Computed values

one-shot HSE06 on r2SCAN+rVV10 orbitals and geometries run on (100) slab in vacuum with 8 cation layers cleaved from bulk rock-salt GaN (space group Fm-3m), 2×2 cell, with 3 H2O taken up on each face per 36 Å² cell (remark: not checked against measurements; it may have no barrier to the lower form; only metastable) finished: formation energy from bulk wurtzite (P63mc) and free H₂O molecules at 0 K = 831.2 meV per cation